DFT-PBEsol predicts that a neutral Na-on-K antisite in KNaSmNbO5 (P4/nmm) (36-atom cell) has a total spin magnetic moment of the cell of 20 Bohr magnetons and a maximum local spin moment of 4.993 Bohr magnetons.